rhombohedral bismuth triselenide (#166), yttrium-for-bismuth substitution (Y(Bi)) / r²SCAN+rVV10 with HSE06 band edges (remark: this method missed its lab check) / only stable charge: 0.00 e